DFT results

At the LDA level, ZrTiN2 (space group R-3m) shows a mean density of states in a window of roughly ±0.2 eV centred on EF of 0.389 states/eV per atom and an average electron speed at the Fermi level of 6.735 10⁵ m/s. At the LAK level, Fe2CoNi (space group P4/mmm) shows a mean density of states in a window of roughly ±0.2 eV centred on EF of 0.885 states/eV per atom, an average electron speed at the Fermi level of 3.363 10⁵ m/s, a spin polarisation in the vicinity of the Fermi level of -70.80 % and a max. atomic spin moment ms of 3.032 μ_B. At the LDA level, Ta4GeC3 (space group P-43m) (+1.5% uniaxial strain along [001]) (remark: without LO-TO splitting) shows a highest optical phonon frequency at Γ of 696 cm⁻¹. At the PBEsol level, SrSnO3 (space group Imma) (-4.5% biaxial strain in the (001) plane, other dimensions held) shows a mean nearest-neighbour (NN) spacing of 2.084 angstrom, a distance from strontium to the closest atom in its first coordination shell of 2.401 angstrom and a distance from Sr to its farthest first-shell neighbor of 2.513 angstrom. At the LDA level, W3AlC2 (space group P6_3/mmc) shows a length of lattice vector a of 3.019 angstrom, a c lattice constant of 18.34 angstrom, a ρ_calc of 13.83 g/cm³, a mean nearest-neighbour (NN) spacing of 2.209 angstrom, a distance from tungsten to the closest atom in its first coordination shell of 2.077 angstrom and a distance from W to its farthest first-shell neighbor of 2.161 angstrom. According to LDA, ordered Hf0.25Ti0.75O2 (space group C222) has an average volume per atom of 12 Å3/atom. At the PET-OMAD-S+D3(BJ) (machine-learned potential) level, Ga5AlP2As4 (space group R3) shows a lowest optical-branch frequency at the BZ center (negative for an imaginary mode) of 55.12 cm⁻¹. According to PBE, β′-ZnAg (space group Pm-3m) has a ρ_calc of 8.905 g/cm³, a mean nearest-neighbour (NN) spacing of 2.758 angstrom, a length of lattice vector a of 3.185 angstrom and a mean bond length between the Ag site and its 8 nearest neighbours of 2.758 angstrom. In experiments on ZnAg (Pm-3m), a = 3.15 Å (β, CsCl type). At the PET-MAD-S 1.6 (machine-learned potential) level, Zr5CN4 (space group R-3m) shows an average volume per atom of 12 Å3/atom. At the PBE level, Co3Pd2Ni2 (space group R3m) (-0.8% biaxial strain in the (0001) plane) shows a mean density of states in a window of roughly ±0.2 eV centred on EF of 1.288 states/eV per atom, a spin polarisation in the vicinity of the Fermi level of -71.56 %, a max. atomic spin moment ms of 1.858 μ_B, an E_strain of 1.912 meV per atom and an average in-plane normal stress (+ tensile, − compressive) of -3.248 GPa. According to mBJ, xanthoconite (Ag3AsS3) (-1% uniaxial strain along [001]) has an electron effective mass m* of 1.27 m0. According to PBEsol, Rb2CrF6 (space group Fm-3m) (+2% biaxial strain in the (001) plane) has a calculated electronic band gap of 0.0 eV.